Calculated properties

When an In atom (bonded to 6 O at 2.10 to 2.34 Å) in amorphous In-Ga oxide (In:Ga = 3:1) (defect-free, quenched sample 3) is calculated with r²SCAN (remark: such values missed their lab check, which had only other elements; a learned potential made the glass), the indium-115 quadrupolar coupling C_Q is -207 MHz and the asymmetry η_Q of the quadrupole coupling tensor is 0.23.
We ran HSE06 on r²SCAN geometries on an In atom (bonded to 5 O at 2.04 to 2.26 Å) in low-density non-crystalline InGaZnO4 (mass density 5.24 g/cm³) (undefected host, quenched structure no. 5) (remark: such values missed their lab check, which had only other elements; a learned potential made the glass) and found that its indium-115 quadrupolar coupling C_Q is 282 MHz.
We ran LAK on r²SCAN geometries on an In atom (bonded to 5 O at 2.07 to 2.30 Å) in amorphous In2O3 (defect-free, quenched sample 3) (remark: such values missed their lab check, which had only other elements; a learned potential made the glass; the sign means little, as η is near 1) and found that its indium-115 quadrupolar coupling C_Q is -229 MHz.
We ran r²SCAN on an In atom (with a share of the trapped electrons; neighbours O at 2.12, 2.16 and 2.23 Å; nearest metal In at 2.84 Å; 2.12 Å from the defect) at an O vacancy (charge 0; the missing O was bonded to 4 In; nearest metals In at 2.1 Å, In at 2.2 Å, In at 2.6 Å, In at 2.7 Å and Zn at 3.3 Å) in In-Zn-O in the amorphous phase (In:Zn at. ratio 5:1) (remark: such values missed their lab check, which had only other elements; a learned potential made the glass; the structure isn't a minimum in HSE06; the sign means little, as η is near 1) and found that its indium-115 quadrupolar coupling C_Q is 169 MHz and its asymmetry η_Q of the quadrupole coupling tensor is 0.98.
We ran LAK on r²SCAN geometries on an In atom (bonded to 6 O; 2.70 Å from the defect) at interstitial H (charge +1; as a hydroxyl; nearest metals Zn at 2.2 Å, Zn at 2.6 Å, In at 2.6 Å, In at 2.7 Å and In at 2.8 Å) in amorphous In-Ga-Zn oxide (In:Ga:Zn = 4:2:3) (remark: such values missed their lab check, which had only other elements; a learned potential made the glass) and found that its indium-115 quadrupolar coupling C_Q is -136 MHz.
We ran r²SCAN on an In atom (bonded to 4 O; to 5 O without the defect; 2.72 Å from the defect) at an O vacancy holding one H (charge -1; as H on metal; the missing O was bonded to 1 In, 1 Ga and 1 Zn; nearest metals Ga at 1.8 Å, Zn at 2.1 Å, In at 2.7 Å, In at 3.0 Å and Zn at 3.0 Å) in amorphous mixed oxide of indium, gallium and zinc in the atomic proportions 5:1:6 (remark: such values missed their lab check, which had only other elements; a learned potential made the glass; it may ionize in a larger cell; metals trap two of the electrons, and in HSE06 such forms are almost never as stable as charge +1; includes a lasting rearrangement of the glass) and found that its indium-115 quadrupolar coupling C_Q is -268 MHz and its asymmetry η_Q of the quadrupole coupling tensor is 0.84.
We ran HSE06 on r²SCAN geometries on an In atom (bonded to 5 O at 2.00 to 2.32 Å) in amorphous mixed oxide of indium, gallium and zinc in the atomic proportions 2:1:1 (undefected host, quenched structure no. 5) (remark: such values missed their lab check, which had only other elements; a learned potential made the glass) and found that its indium-115 quadrupolar coupling C_Q is -299 MHz.
We ran HSE06 on r²SCAN geometries on an In atom (bonded to 6 O at 2.14 to 2.45 Å) in amorphous mixed oxide of indium, gallium and zinc in the atomic proportions 5:1:3 (undefected host, quenched structure no. 4) (remark: such values missed their lab check, which had only other elements; a learned potential made the glass) and found that its indium-115 quadrupolar coupling C_Q is -89 MHz.
When an In atom (bonded to 5 O at 2.00 to 2.51 Å) in amorphous In-Ga-Zn oxide (In:Ga:Zn = 4:1:1) (defect-free, quenched sample 3) is calculated with r²SCAN with semicore states (remark: such values missed their lab check, which had only other elements; a learned potential made the glass), the indium-115 quadrupolar coupling C_Q is -406 MHz.
When an In atom (bonded to 6 O; 3.89 Å from the defect) at interstitial H (charge -1; as H on metal; nearest metals In at 1.8 Å, In at 2.0 Å, In at 2.8 Å, In at 3.0 Å and In at 3.4 Å) in amorphous In-Ga-Zn oxide (In:Ga:Zn = 3:1:2) is calculated with LAK on r²SCAN geometries (remark: such values missed their lab check, which had only other elements; a learned potential made the glass; usually not the lowest form at this charge; includes a lasting rearrangement of the glass), the indium-115 quadrupolar coupling C_Q is 180 MHz.
When an In atom (bonded to 5 O; 3.94 Å from the defect) at an O vacancy (charge 0; the missing O was bonded to 4 Ga; nearest metals Ga at 1.8 Å, Ga at 2.1 Å, Ga at 2.3 Å, Ga at 2.3 Å and Ga at 3.2 Å) in In-Ga-O in the amorphous phase (In:Ga at. ratio 1:2) is calculated with r²SCAN (remark: such values missed their lab check, which had only other elements; a learned potential made the glass), the indium-115 quadrupolar coupling C_Q is -289 MHz and the asymmetry η_Q of the quadrupole coupling tensor is 0.19.
We ran r²SCAN on an In atom (bonded to 5 O; 2.50 Å from the defect) at interstitial H (charge -1; as a hydroxyl; nearest metals Zn at 2.3 Å, Zn at 2.3 Å, In at 2.5 Å, Zn at 2.6 Å and Zn at 2.6 Å) in amorphous In-Zn oxide (In:Zn = 1:5) (remark: such values missed their lab check, which had only other elements; a learned potential made the glass; it may ionize in a larger cell; metals trap two of the electrons, and in HSE06 such forms are almost never as stable as charge +1; includes a lasting rearrangement of the glass) and found that its indium-115 quadrupolar coupling C_Q is 168 MHz and its asymmetry η_Q of the quadrupole coupling tensor is 0.55.
When an In atom (bonded to 6 O at 2.07 to 2.62 Å) in In-Ga-O in the amorphous phase (In:Ga at. ratio 2:1) (undefected host, quenched structure no. 1) is calculated with LAK on r²SCAN geometries (remark: such values missed their lab check, which had only other elements; a learned potential made the glass), the indium-115 quadrupolar coupling C_Q is 264 MHz.
When an In atom (bonded to 6 O; 3.40 Å from the defect) at interstitial H (charge +1; as a hydroxyl; nearest metals Zn at 2.5 Å, Zn at 2.6 Å, In at 2.8 Å, Zn at 2.9 Å and Zn at 3.0 Å) in amorphous mixed oxide of indium, gallium and zinc in the atomic proportions 2:1:2 is calculated with r²SCAN (remark: such values missed their lab check, which had only other elements; a learned potential made the glass), the indium-115 quadrupolar coupling C_Q is -161 MHz and the asymmetry η_Q of the quadrupole coupling tensor is 0.76.
When an In atom (bonded to 6 O at 2.09 to 2.43 Å) in amorphous mixed oxide of indium, gallium and zinc in the atomic proportions 2:2:1 (undefected host, quenched structure no. 2) is calculated with HSE06 on r²SCAN geometries (remark: such values missed their lab check, which had only other elements; a learned potential made the glass; the sign means little, as η is near 1), the indium-115 quadrupolar coupling C_Q is 181 MHz.
We ran HSE06 on r²SCAN geometries on an In atom (bonded to 5 O; 3.90 Å from the defect) at interstitial H (charge +1; as a hydroxyl; nearest metals Zn at 2.3 Å, In at 2.6 Å, In at 2.7 Å, In at 2.8 Å and In at 2.8 Å) in In-Zn-O in the amorphous phase (In:Zn at. ratio 2:1) (remark: such values missed their lab check, which had only other elements; a learned potential made the glass) and found that its indium-115 quadrupolar coupling C_Q is -278 MHz.